First-principles data

- SrO2 in Cmcm, uniaxially strained by +0.75% along [001]: HSEsol calculated energy band gap 4.34 eV
- Al4P3Sb in P3m1, on the lattice of Ga4P3Sb: hybrid DFT (HSE06) calculated energy band gap 0.87 eV
- NbSiC2 in R3m: hybrid DFT (HSE06) calculated energy band gap 0.00 eV
- BaTa2Se6 in P-31m: HSE12s calculated energy band gap 1.76 eV